Computed values

We ran PBEsol ΔSCF on HSE06 geometries on the mean line of the regular In atoms inside the amorphous InGa3Zn2O8 in a stack of amorphous HfO2 on amorphous InGa3Zn2O8 (remark: one small model of the interface) and found that its In 3d binding energy relative to gas-phase InCl3 (solid referenced to the valence band maximum of amorphous InGa3Zn2O8, gas to the vacuum level) is -10.19 eV.

When the mean line of the regular In atoms inside the InP in a stack of pseudomorphic In0.5Ga0.5As on InP(001) is calculated with HSE06 ΔSCF (remark: one small model of the interface; the alloy is an ordered stand-in; includes this model's interface dipole), the In 3d binding energy relative to gas-phase InCl3 (solid referenced to the In0.5Ga0.5As valence band maximum, gas to the vacuum level) is -9.35 eV.

We ran r2SCAN ΔSCF on HSE06 geometries on the mean line of the regular In atoms inside the amorphous InGaZn4O7 in a stack of amorphous InGaZn4O7 capped with amorphous Al2O3 (remark: one small model of the interface) and found that its In 3d binding energy relative to gas-phase InCl3 (solid referenced to the valence band maximum of amorphous InGaZn4O7, gas to the vacuum level) is -10.08 eV.

We ran HSE06 ΔSCF on the mean line of the regular In atoms inside the amorphous InGa3Zn2O8 in a stack of amorphous InGa3Zn2O8 capped with amorphous Al2O3 (remark: one small model of the interface) and found that its In 3d binding energy relative to gas-phase InCl3 (solid referenced to the valence band maximum of amorphous InGa3Zn2O8, gas to the vacuum level) is -11.11 eV.

When the mean line of the regular In atoms inside the amorphous In3GaZn2O8 in a stack of amorphous In3GaZn2O8 capped with amorphous Al2O3 is calculated with PBEsol ΔSCF on HSE06 geometries (remark: one small model of the interface), the In 3d binding energy relative to gas-phase InCl3 (solid referenced to the valence band maximum of amorphous In3GaZn2O8, gas to the vacuum level) is -10.10 eV.

We ran HSE06 ΔSCF on the mean line of the regular In atoms inside the amorphous In2O3 in a stack of amorphous In2O3 capped with amorphous HfO2 (remark: one small model of the interface) and found that its In 3d binding energy relative to gas-phase InCl3 (solid referenced to the valence band maximum of amorphous In2O3, gas to the vacuum level) is -11.24 eV.

We ran r2SCAN ΔSCF on HSE06 geometries on the mean line of the regular In atoms inside the bixbyite In2O3 in a stack of amorphous-Al2O3/bixbyite-In2O3(001) stack (remark: one small model of the interface) and found that its difference of the In 3d binding energy from that of gaseous InCl3 (the solid's counted from the valence band maximum of bixbyite In2O3, and the gas's from the vacuum level) is -11.04 eV.